{"compound": "CHCHCHCO(ads) → CCHCHCO(ads) + H(ads) on the Ru(0001) surface", "method": "optB88-vdW//rev-vdW-DF2", "remark": "not checked against measurements", "reaction energy (each species adsorbed separately) [eV]": -0.34}
{"compound": "CCHCHO* + O* -> CCHCO* + OH* on Co (0001)", "method": "optB88-vdW//rev-vdW-DF2", "remark": "not checked against measurements", "reaction energy (each species adsorbed separately) [eV]": 0.43}
{"compound": "MoO₂(C₂H₄)Cl* → MoO₂Cl* + C₂H₄* on Mo(110)", "method": "optB88-vdW//rev-vdW-DF2", "remark": "this method puts whole depositions too far uphill", "reaction energy (each species adsorbed separately) [eV]": -0.23}
{"compound": "the reaction CH3N(C)CH2C* + O* → CH3N(C)CHC* + OH* on Ni(111)", "method": "r²SCAN+rVV10//rev-vdW-DF2", "remark": "not checked against measurements", "reaction energy (each species adsorbed separately) [eV]": -0.03}
{"compound": "*SiH₂F → *SiH₂ + *F on t-WSi₂(112) (tetragonal phase, Si-terminated)", "method": "rev-vdW-DF2", "remark": "not checked against measurements", "reaction energy (each species adsorbed separately) [eV]": -0.52}
{"compound": "CFO(ads) → CF(ads) + O(ads) on the Cu(111) surface", "method": "optB88-vdW//rev-vdW-DF2", "remark": "not checked against measurements", "reaction energy (each species adsorbed separately) [eV]": 1.34}
{"compound": "NH₂* + O* -> NH* + OH* on Rh (211)", "method": "optB88-vdW//rev-vdW-DF2", "remark": "not checked against measurements", "reaction energy (each species adsorbed separately) [eV]": 0.11}
{"compound": "methyl-terminated OSG (SiCOH) with Me/Si ≈ 0.67 (Si₂₇C₁₈O₄₅H₅₄ cell)", "system": "reaction Si-CH3 + H2 → Si-H + CH4 of one molecule with one Si-CH3 bond, average of 3 typical bonds", "method": "r²SCAN on r²SCAN+rVV10 geometries", "remark": "the same calculation in r2SCAN+rVV10 missed its lab check on reaction energies; the glass is a bond-switching model", "reaction energy (from the free gas and the empty glass, with the by-product removed to the gas, negative if favourable) [eV]": -0.17}